Computed values

1. In$_{2}$BiSe$_{3}$S (space group C2/m): r2SCAN mean distance from S to its 4 nearest neighbours 2.732 Å, mean distance from Se to its 4 nearest neighbours 2.839 Å
2. Pb$_{5}$CdSe$_{3}$Te$_{3}$ (space group Pmm2), neutral vacant Pb site (VPb) (site 5 of 5), 24-atom supercell, elemental reference states: r2SCAN defect formation energy 2.04 eV
3. AgSnCrSe3 (space group Cmcm), (010) surface, 7.2 Å film: HSE06 net moment 0.50 μB/atom
4. Cs$_{8}$In$_{4}$SeCl$_{19}$ (space group I4/mmm): r2SCAN lattice constant a 10.60 Å, lattice constant c 20.89 Å
5. Nb$_{2}$WCo$_{9}$ (space group P4/mmm), Mo replacing Nb (MoNb), substituted fraction x = 1/8: SG4 (remark: doubtful: it includes the strain energy of another functional's geometry) substitution energy 0.62 eV
6. TiRh$_{2}$Sn (100) (space group I4/mmm), 8.2-Å-thick slab: vdW-DF3-opt2 (remark: doubtful: it includes the strain energy of another functional's geometry) surface energy 2.04 J/m2
7. Lu$_{2}$Si$_{2}$O$_{7}$ (space group P2$_{1}$/c): SevenNet-l3i5 (machine-learned potential) energy of formation -3.27 eV/atom
8. FeCo$_{3}$PtNi$_{3}$ (space group R$\bar{3}$m), Zn replacing Fe (ZnFe), substituted fraction x = 1/4: r2SCAN lattice constant a 5.056 Å, lattice constant c 12.49 Å, mean distance from the doped site to its 12 nearest neighbours 2.564 Å, change in volume per atom 0.205 %
9. infinite-layer BaCuO$_{2}$, neutral vacant O site (VO), cell size N$_{atoms}$ = 32: HSE06 density of states within about 0.4 eV of the Fermi level 0.148 states/eV per atom
10. orthorhombic Sr$_{2}$Si, neutral H interstitial (H$_\text{i}$), strontium-rich, 24 atoms/cell: PET-OMat-S (machine-learned potential) defect formation energy 0.07 eV
11. Zr2InAl (space group P4/mmm), (110) surface, 6.5 Å film: PET-OMAD-S (machine-learned potential) surface energy 1.52 J/m2
12. SrScHfPt$_{2}$ (100) (space group I$\bar{4}$m2), 6.8-Å-thick slab: r2SCAN+SOC density of states within about 0.2 eV of the Fermi level 0.793 states/eV per atom